Calculated properties

- decomposition of surface-bound H₂O to surface-bound OH and H on Mo(110) with 1.8 coadsorbed CH₂CHCHCH₂ per nm², A = 1.12 nm²: harmonic transition-state theory on r2SCAN+rVV10//rev-vdW-DF2 (remark: the same calculation in rev-vdW-DF2 missed its lab check on clean surfaces' barriers; the layer has a lower arrangement that the search missed; any barrier to entering the layer is left out) log10 of the reaction probability per collision from the gas (300 °C, if the layer doesn't block it) 0.0
- reaction RuCp2* → Ru(Cp)* + (Cp)* on Ru(0001) precovered with 7.5 CO per nm², A = 1.59 nm²: harmonic transition-state theory on rev-vdW-DF2 (remark: this method missed its lab check on clean surfaces' barriers; any barrier to entering the layer is left out; DFT didn't follow the whole path; may be too fast, as any rise to the separated fragments isn't counted) log10 of the reaction probability per collision from the gas (300 °C, if the layer doesn't block it) -0.8